Relaxed structures from a DFT study of Ni(PF3) adsorbed on Al-terminated Ni2Al3(10-11)

They can include metastable forms and reference structures, such as a clean host or a free molecule. Learned potentials proposed many of the starting structures, and made any amorphous part.

A slab (Al60F3Ni31P), relaxed in rev-vdW-DF2 with the first 50 atoms held:
95
Lattice="11.7163 0 0 -5.5533 10.3166 0 0 0 25" pbc="T T F"
Al 5.361 1.13 6
Al 1.908 3.193 6
Al -1.546 5.256 6
Al 6.716 7.32 6
Al 3.262 9.383 6
Al 2.685 0.572 6.107
Al 8.154 1.882 6.054
Al -0.769 2.635 6.107
Al 4.7 3.946 6.054
Al 7.493 4.698 6.107
Al 1.246 6.009 6.054
Al 4.039 6.762 6.107
Al -2.208 8.072 6.054
Al 0.585 8.825 6.107
Al 6.055 10.136 6.054
Ni 9.837 0.777 7.418
Ni 6.383 2.841 7.418
Ni 2.929 4.904 7.418
Ni -0.524 6.967 7.418
Ni -3.978 9.031 7.418
Ni 7.162 0.221 7.528
Ni 3.708 2.284 7.528
Ni 0.254 4.348 7.528
Ni -3.2 6.411 7.528
Ni 5.063 8.474 7.528
Al 2.598 0.427 8.839
Al -0.856 2.49 8.839
Al 7.407 4.553 8.839
Al 3.953 6.617 8.839
Al 0.499 8.68 8.839
Al 5.391 1.179 8.892
Al 8.184 1.932 8.946
Al 1.937 3.243 8.892
Al 4.73 3.995 8.946
Al -1.517 5.306 8.892
Al 1.276 6.059 8.946
Al 6.746 7.369 8.892
Al -2.178 8.122 8.946
Al 3.292 9.433 8.892
Al 6.085 10.185 8.946
Ni 7.074 0.074 10.257
Ni 3.62 2.138 10.257
Ni 0.166 4.201 10.257
Ni -3.287 6.264 10.257
Ni 4.975 8.328 10.257
Ni 0.945 1.582 10.366
Ni 9.207 3.645 10.366
Ni 5.753 5.708 10.366
Ni 2.299 7.771 10.366
Ni -1.155 9.835 10.366
Al 8.099 1.799 11.642
Al 4.653 3.858 11.642
Al 1.188 5.941 11.633
Al 6.023 10.051 11.634
Al -0.835 2.508 11.704
Al 7.418 4.573 11.717
Al 3.959 6.644 11.704
Al -2.268 7.97 11.67
Al 2.629 0.488 11.762
Al 5.409 1.21 11.802
Al 1.957 3.301 11.753
Al -1.494 5.333 11.76
Al 6.759 7.403 11.762
Al 0.54 8.739 11.767
Al 3.334 9.477 11.753
Ni -1.27 9.642 13.132
Ni 9.911 0.871 13.24
Ni 0.842 1.389 13.224
Ni 9.101 3.456 13.185
Ni 2.978 5.015 13.24
Ni 5.638 5.526 13.188
Ni -0.494 7.028 13.224
Ni 2.177 7.591 13.226
Ni -3.935 9.087 13.23
Ni 6.427 2.914 13.279
Al 8.022 1.63 14.429
Al -0.712 2.732 14.448
Al 1.943 3.169 14.444
Al 4.537 3.704 14.427
Al 1.055 5.705 14.405
Al 4.099 6.863 14.447
Al 3.214 9.406 14.444
Al 5.875 9.819 14.404
Al 5.362 1.12 14.546
Al 7.512 4.728 14.482
Al -1.603 5.261 14.452
Al 6.751 7.271 14.456
Al 2.611 0.561 14.633
Al -2.324 7.869 14.575
Al 0.599 8.743 14.648
Ni -1.272 9.659 15.655
P -1.672 9.193 17.594
F -3.171 9.005 18.092
F -1.098 7.864 18.25
F -1.211 10.19 18.738

A slab (Al60F3Ni31P), relaxed in rev-vdW-DF2 with the first 50 atoms held:
95
Lattice="11.7163 0 0 -5.5533 10.3166 0 0 0 25" pbc="T T F"
Al 5.361 1.13 6
Al 1.908 3.193 6
Al -1.546 5.256 6
Al 6.716 7.32 6
Al 3.262 9.383 6
Al 2.685 0.572 6.107
Al 8.154 1.882 6.054
Al -0.769 2.635 6.107
Al 4.7 3.946 6.054
Al 7.493 4.698 6.107
Al 1.246 6.009 6.054
Al 4.039 6.762 6.107
Al -2.208 8.072 6.054
Al 0.585 8.825 6.107
Al 6.055 10.136 6.054
Ni 9.837 0.777 7.418
Ni 6.383 2.841 7.418
Ni 2.929 4.904 7.418
Ni -0.524 6.967 7.418
Ni -3.978 9.031 7.418
Ni 7.162 0.221 7.528
Ni 3.708 2.284 7.528
Ni 0.254 4.348 7.528
Ni -3.2 6.411 7.528
Ni 5.063 8.474 7.528
Al 2.598 0.427 8.839
Al -0.856 2.49 8.839
Al 7.407 4.553 8.839
Al 3.953 6.617 8.839
Al 0.499 8.68 8.839
Al 5.391 1.179 8.892
Al 8.184 1.932 8.946
Al 1.937 3.243 8.892
Al 4.73 3.995 8.946
Al -1.517 5.306 8.892
Al 1.276 6.059 8.946
Al 6.746 7.369 8.892
Al -2.178 8.122 8.946
Al 3.292 9.433 8.892
Al 6.085 10.185 8.946
Ni 7.074 0.074 10.257
Ni 3.62 2.138 10.257
Ni 0.166 4.201 10.257
Ni -3.287 6.264 10.257
Ni 4.975 8.328 10.257
Ni 0.945 1.582 10.366
Ni 9.207 3.645 10.366
Ni 5.753 5.708 10.366
Ni 2.299 7.771 10.366
Ni -1.155 9.835 10.366
Al 4.668 3.861 11.634
Al 1.191 5.926 11.643
Al -2.255 7.985 11.642
Al 5.996 10.067 11.634
Al 2.604 0.454 11.704
Al 8.093 1.78 11.669
Al 3.973 6.635 11.704
Al 0.51 8.7 11.717
Al 5.405 1.213 11.761
Al -0.815 2.548 11.765
Al 1.979 3.288 11.753
Al 7.438 4.615 11.764
Al -1.499 5.337 11.801
Al 6.765 7.428 11.753
Al 3.315 9.46 11.76
Ni 9.092 3.452 13.131
Ni 9.868 0.839 13.226
Ni 0.823 1.401 13.226
Ni 6.425 2.897 13.228
Ni 3.004 4.998 13.24
Ni 5.651 5.516 13.224
Ni 2.193 7.583 13.186
Ni -3.93 9.141 13.24
Ni -1.27 9.652 13.187
Ni -0.481 7.04 13.279
Al 2.744 0.672 14.447
Al 1.862 3.216 14.444
Al 4.521 3.63 14.404
Al 1.113 5.755 14.429
Al 4.098 6.86 14.447
Al 6.754 7.293 14.444
Al -2.37 7.832 14.428
Al 5.863 9.83 14.404
Al 5.396 1.081 14.456
Al -1.549 5.247 14.545
Al 0.603 8.855 14.482
Al 3.204 9.389 14.454
Al 8.036 1.68 14.574
Al -0.752 2.556 14.643
Al 7.417 4.683 14.638
Ni 9.094 3.465 15.653
P 8.754 2.968 17.596
F 7.272 2.802 18.146
F 9.325 1.614 18.203
F 9.28 3.932 18.74

A slab (Al60F3Ni31P), relaxed in rev-vdW-DF2 with the first 50 atoms held:
95
Lattice="11.7163 0 0 -5.5533 10.3166 0 0 0 25" pbc="T T F"
Al 5.361 1.13 6
Al 1.908 3.193 6
Al -1.546 5.256 6
Al 6.716 7.32 6
Al 3.262 9.383 6
Al 2.685 0.572 6.107
Al 8.154 1.882 6.054
Al -0.769 2.635 6.107
Al 4.7 3.946 6.054
Al 7.493 4.698 6.107
Al 1.246 6.009 6.054
Al 4.039 6.762 6.107
Al -2.208 8.072 6.054
Al 0.585 8.825 6.107
Al 6.055 10.136 6.054
Ni 9.837 0.777 7.418
Ni 6.383 2.841 7.418
Ni 2.929 4.904 7.418
Ni -0.524 6.967 7.418
Ni -3.978 9.031 7.418
Ni 7.162 0.221 7.528
Ni 3.708 2.284 7.528
Ni 0.254 4.348 7.528
Ni -3.2 6.411 7.528
Ni 5.063 8.474 7.528
Al 2.598 0.427 8.839
Al -0.856 2.49 8.839
Al 7.407 4.553 8.839
Al 3.953 6.617 8.839
Al 0.499 8.68 8.839
Al 5.391 1.179 8.892
Al 8.184 1.932 8.946
Al 1.937 3.243 8.892
Al 4.73 3.995 8.946
Al -1.517 5.306 8.892
Al 1.276 6.059 8.946
Al 6.746 7.369 8.892
Al -2.178 8.122 8.946
Al 3.292 9.433 8.892
Al 6.085 10.185 8.946
Ni 7.074 0.074 10.257
Ni 3.62 2.138 10.257
Ni 0.166 4.201 10.257
Ni -3.287 6.264 10.257
Ni 4.975 8.328 10.257
Ni 0.945 1.582 10.366
Ni 9.207 3.645 10.366
Ni 5.753 5.708 10.366
Ni 2.299 7.771 10.366
Ni -1.155 9.835 10.366
Al 8.122 1.799 11.633
Al 4.646 3.863 11.642
Al 1.199 5.92 11.643
Al -2.267 8.004 11.634
Al 7.427 4.572 11.704
Al 3.965 6.636 11.718
Al 0.505 8.706 11.704
Al 5.993 10.034 11.669
Al 2.638 0.482 11.762
Al 5.433 1.224 11.753
Al -0.823 2.554 11.767
Al 1.956 3.273 11.802
Al -1.497 5.364 11.753
Al 6.768 7.397 11.762
Al 3.304 9.466 11.759
Ni 0.83 1.389 13.131
Ni 9.876 0.833 13.223
Ni 6.459 2.936 13.24
Ni 9.107 3.451 13.227
Ni 5.647 5.52 13.188
Ni -0.477 7.076 13.24
Ni 2.184 7.588 13.185
Ni -3.949 9.096 13.23
Ni -1.274 9.653 13.224
Ni 2.974 4.977 13.279
Al 5.324 1.149 14.444
Al 7.977 1.57 14.405
Al 4.564 3.686 14.427
Al 7.555 4.8 14.447
Al -1.502 5.224 14.444
Al 1.088 5.774 14.429
Al -2.401 7.764 14.404
Al 0.644 8.921 14.448
Al 1.896 3.189 14.547
Al 4.057 6.792 14.482
Al 6.656 7.328 14.457
Al 3.293 9.335 14.452
Al 2.711 0.503 14.632
Al -0.849 2.606 14.65
Al 5.93 9.937 14.573
Ni 0.846 1.392 15.655
P 0.621 0.8 17.588
F -4.372 9.711 18.077
F 10.893 0.653 18.235
F 1.263 1.677 18.744

A slab (Al60F3Ni31P), relaxed in rev-vdW-DF2 with the first 50 atoms held:
95
Lattice="11.7163 0 0 -5.5533 10.3166 0 0 0 25" pbc="T T F"
Al 5.361 1.13 6
Al 1.908 3.193 6
Al -1.546 5.256 6
Al 6.716 7.32 6
Al 3.262 9.383 6
Al 2.685 0.572 6.107
Al 8.154 1.882 6.054
Al -0.769 2.635 6.107
Al 4.7 3.946 6.054
Al 7.493 4.698 6.107
Al 1.246 6.009 6.054
Al 4.039 6.762 6.107
Al -2.208 8.072 6.054
Al 0.585 8.825 6.107
Al 6.055 10.136 6.054
Ni 9.837 0.777 7.418
Ni 6.383 2.841 7.418
Ni 2.929 4.904 7.418
Ni -0.524 6.967 7.418
Ni -3.978 9.031 7.418
Ni 7.162 0.221 7.528
Ni 3.708 2.284 7.528
Ni 0.254 4.348 7.528
Ni -3.2 6.411 7.528
Ni 5.063 8.474 7.528
Al 2.598 0.427 8.839
Al -0.856 2.49 8.839
Al 7.407 4.553 8.839
Al 3.953 6.617 8.839
Al 0.499 8.68 8.839
Al 5.391 1.179 8.892
Al 8.184 1.932 8.946
Al 1.937 3.243 8.892
Al 4.73 3.995 8.946
Al -1.517 5.306 8.892
Al 1.276 6.059 8.946
Al 6.746 7.369 8.892
Al -2.178 8.122 8.946
Al 3.292 9.433 8.892
Al 6.085 10.185 8.946
Ni 7.074 0.074 10.257
Ni 3.62 2.138 10.257
Ni 0.166 4.201 10.257
Ni -3.287 6.264 10.257
Ni 4.975 8.328 10.257
Ni 0.945 1.582 10.366
Ni 9.207 3.645 10.366
Ni 5.753 5.708 10.366
Ni 2.299 7.771 10.366
Ni -1.155 9.835 10.366
Al 8.099 1.799 11.642
Al 4.653 3.858 11.642
Al 1.187 5.941 11.634
Al 6.023 10.052 11.634
Al -0.835 2.508 11.704
Al 7.418 4.573 11.717
Al 3.959 6.643 11.704
Al -2.269 7.97 11.669
Al 2.63 0.49 11.765
Al 5.409 1.21 11.802
Al 1.957 3.301 11.753
Al -1.494 5.334 11.761
Al 6.759 7.402 11.76
Al 0.539 8.737 11.764
Al 3.334 9.478 11.753
Ni -1.27 9.642 13.131
Ni 9.912 0.872 13.24
Ni 0.843 1.388 13.225
Ni 9.101 3.456 13.188
Ni 2.977 5.014 13.24
Ni 5.638 5.525 13.186
Ni -0.495 7.031 13.228
Ni 2.178 7.59 13.224
Ni -3.938 9.087 13.225
Ni 6.427 2.914 13.279
Al 8.019 1.625 14.428
Al -0.709 2.734 14.447
Al 1.948 3.164 14.444
Al 4.54 3.708 14.429
Al 1.054 5.702 14.404
Al 4.097 6.859 14.448
Al 3.221 9.404 14.444
Al 5.877 9.822 14.405
Al 5.354 1.124 14.547
Al 7.511 4.729 14.482
Al -1.605 5.263 14.456
Al 6.747 7.272 14.454
Al 2.607 0.549 14.644
Al -2.33 7.871 14.573
Al 0.607 8.752 14.638
Ni -1.261 9.649 15.654
P -1.545 9.093 17.59
F -0.981 7.708 18.13
F -3.01 8.935 18.186
F -0.961 10.005 18.749

A slab (Al60F3Ni31P), relaxed in rev-vdW-DF2 with the first 50 atoms held:
95
Lattice="11.7163 0 0 -5.5533 10.3166 0 0 0 25" pbc="T T F"
Al 5.361 1.13 6
Al 1.908 3.193 6
Al -1.546 5.256 6
Al 6.716 7.32 6
Al 3.262 9.383 6
Al 2.685 0.572 6.107
Al 8.154 1.882 6.054
Al -0.769 2.635 6.107
Al 4.7 3.946 6.054
Al 7.493 4.698 6.107
Al 1.246 6.009 6.054
Al 4.039 6.762 6.107
Al -2.208 8.072 6.054
Al 0.585 8.825 6.107
Al 6.055 10.136 6.054
Ni 9.837 0.777 7.418
Ni 6.383 2.841 7.418
Ni 2.929 4.904 7.418
Ni -0.524 6.967 7.418
Ni -3.978 9.031 7.418
Ni 7.162 0.221 7.528
Ni 3.708 2.284 7.528
Ni 0.254 4.348 7.528
Ni -3.2 6.411 7.528
Ni 5.063 8.474 7.528
Al 2.598 0.427 8.839
Al -0.856 2.49 8.839
Al 7.407 4.553 8.839
Al 3.953 6.617 8.839
Al 0.499 8.68 8.839
Al 5.391 1.179 8.892
Al 8.184 1.932 8.946
Al 1.937 3.243 8.892
Al 4.73 3.995 8.946
Al -1.517 5.306 8.892
Al 1.276 6.059 8.946
Al 6.746 7.369 8.892
Al -2.178 8.122 8.946
Al 3.292 9.433 8.892
Al 6.085 10.185 8.946
Ni 7.074 0.074 10.257
Ni 3.62 2.138 10.257
Ni 0.166 4.201 10.257
Ni -3.287 6.264 10.257
Ni 4.975 8.328 10.257
Ni 0.945 1.582 10.366
Ni 9.207 3.645 10.366
Ni 5.753 5.708 10.366
Ni 2.299 7.771 10.366
Ni -1.155 9.835 10.366
Al 4.668 3.861 11.634
Al 1.191 5.926 11.642
Al -2.255 7.984 11.643
Al 5.996 10.067 11.634
Al 2.605 0.454 11.704
Al 8.093 1.78 11.669
Al 3.973 6.635 11.704
Al 0.51 8.699 11.718
Al 5.404 1.213 11.761
Al -0.815 2.548 11.765
Al 1.979 3.288 11.753
Al 7.438 4.617 11.765
Al -1.499 5.336 11.803
Al 6.765 7.428 11.753
Al 3.315 9.46 11.761
Ni 9.092 3.452 13.13
Ni 9.868 0.84 13.226
Ni 0.824 1.401 13.225
Ni 6.425 2.897 13.226
Ni 3.004 4.998 13.24
Ni 5.651 5.516 13.225
Ni 2.193 7.583 13.187
Ni -3.93 9.141 13.24
Ni -1.27 9.652 13.187
Ni -0.481 7.04 13.279
Al 2.743 0.67 14.448
Al 1.865 3.214 14.443
Al 4.523 3.632 14.405
Al 1.112 5.753 14.428
Al 4.098 6.86 14.448
Al 6.755 7.293 14.443
Al -2.369 7.833 14.428
Al 5.863 9.831 14.405
Al 5.394 1.083 14.455
Al -1.551 5.248 14.548
Al 0.604 8.856 14.482
Al 3.205 9.389 14.455
Al 8.034 1.681 14.57
Al -0.75 2.559 14.641
Al 7.417 4.68 14.641
Ni 9.096 3.46 15.655
P 8.757 2.902 17.581
F 9.309 1.518 18.136
F 7.273 2.737 18.131
F 9.299 3.814 18.76
